compound  space group  method  result
Sr2Te2S5  P-1  r2SCAN+rVV10  V/N 27.4 Å^3/atom
orthorhombic GeO$_8$Sn$_3$  Immm  r2SCAN  elastic tensor component C$_{44}$ 38.7 GPa; elastic tensor component C$_{55}$ 94.0 GPa; elastic tensor component C$_{66}$ 121 GPa
monoclinic AuBaH$_2$  P2$_1$/c  r2SCAN  calculated E$_g$ 1.33 eV
orthorhombic B$_2$CaO$_5$Sr  Pbca  r2SCAN  hole mass along the b-axis 2.8 m₀; hole effective mass along [001] 7.2 m₀; effective mass of holes in the a direction 11 m₀
hexagonal SiTaV  P-62m  r2SCAN  maximum ρλ over the transport axes 53.9 ×10⁻¹⁶ Ω m²; transport spin polarization -5 %
orthorhombic La$_4$PtRh$_3$  Pmm2  r2SCAN  unscreened Drude plasma frequency ħω_p 3.57 eV; minimum unscreened ħω_p over polarizations 3.37 eV; lowest plasmon energy 11.08 eV; solar absorptance at zero transmittance 43 %; light transmittance τ$_v$ of a 10 nm layer 18 %; bandwidth of hyperbolic dispersion 0.00 eV
MgScTa2N4  P2/m  r2SCAN  average Mg Bader charge 1.73 e; average Sc Bader charge 1.79 e; average Ta Bader charge 2.13 e; average N Bader charge -1.95 e
monoclinic Au$_2$Te$_3$Ti  C2/m  HSE06  calculated E$_g$ (direct) 0.58 eV; calculated band gap including spin-orbit coupling 0.39 eV; calculated min. direct gap (incl. SOC) 0.58 eV
rhombohedral InRh$_4$Sc$_3$  R-3m  r2SCAN  nearest-neighbour Sc–Rh distance 2.71 Å; nearest-neighbour Rh–In distance 2.79 Å
orthorhombic CrFe$_5$Ta$_6$  Cmmm  r2SCAN  Ta 5d PDOS at E$_F$ (states/eV/Ta atom) 0.50; Cr 3d PDOS at E$_F$ (states/eV/Cr atom) 0.46; Fe 3d PDOS at E$_F$ (states/eV/Fe atom) 0.50
hexagonal AlGdNi  P-62m  r2SCAN  unscreened Drude plasma frequency ħω_p 3.30 eV; minimum unscreened ħω_p over polarizations 2.59 eV; lowest plasmon energy 14.39 eV; plasmonic FOM (−Re ε/Im ε) at 633 nm 0.02; solar absorptance at zero transmittance 41 %; light transmittance τ$_v$ of a 10 nm layer 23 %
NiGeS3  Amm2  r2SCAN+rVV10  effective electron mass in the b direction 0.49 m₀; effective electron mass in the a direction 0.59 m₀